Crystal & Symmetry & Method & Computed band gap [eV] & expt. \\
\hline
Nb$_{3}$TeI$_{4}$Cl$_{3}$ & P3m1 & HSE06 & 1.56 & - \\
sphalerite (zinc sulphide) & - & r2SCANh & 3.37 & band gap = 3.6 eV (β, 0 K) \\
Ba$_{4}$CaCdBi$_{4}$ & I222 & DD-RSH-CAM with spin-orbit coupling & 0.72 & - \\
Zr$_{2}$IBrCl$_{2}$ & Pm & HSE06 & 1.17 & - \\
K$_{4}$Mn$_{2}$SnAs$_{4}$ & I-42m & r2SCAN+rVV10 & 1.10 & - \\
technetium tetrabromide & I4/mmm & r2SCAN+rVV10 & 0.00 & - \\
CaBe$_{2}$P$_{2}$ & P-3m1 & HSEsol & 1.28 & - \\
chalcopyrite In$_{0.5}$Al$_{0.5}$As & I-42d & an optimally tuned hybrid with spin-orbit coupling & 1.67 & - \\